First-principles data

| crystal | space group | case | theory | remark | result |
|---|---|---|---|---|---|
| Sc2Te3 | P21/m, monoclinic | - | rev-vdW-DF2 | doubtful: it includes the strain energy of another functional's geometry | formation energy -1.2 eV per atom |
| NbAuZn2 | Cmmm, orthorhombic | - | HSE | - | cell volume per atom 16 Å3/atom |
| TlPF6 | R-3m | +0.8% biaxial strain in the (0001) plane | optB88-vdW | - | energy relative to the unstrained structure 0.336 meV/atom; average of the two in-plane principal stresses (tension taken as positive) 0.564 GPa |
| HfCuIn | P63mc, hexagonal | - | GGA-PBEsol | without LO-TO splitting | highest optical phonon frequency at Γ 219 1/cm |
| Ga2AlN3 | I-4m2, tetragonal | at 2.5 GPa | PET-OMAD-S (machine-learned potential) | - | isotropic average of the lattice thermal conductivity tensor at room temperature 112.4 W/(m·K); κ_ph(300 K) perpendicular to the c axis 124.5 W/(m·K); κ_l,avg (300 K, no isotope scattering) 122.7 W/(m·K) |
| Mg3HgO4 | Imm2, orthorhombic | - | GGA-PBEsol | - | formation energy -2.0 eV per atom |
| ThCdNAs | R-3m, rhombohedral | +0.75% uniaxial strain along [11-20] | SevenNet-0+D3(BJ) (machine-learned potential) | - | wavenumber of the lowest-lying optical phonon at the Brillouin zone centre (negative if imaginary) 56.00 1/cm |
| ZrGeS3Se | Cmc21, orthorhombic | - | r²SCAN+D3(BJ) | - | formation energy -1.1 eV per atom |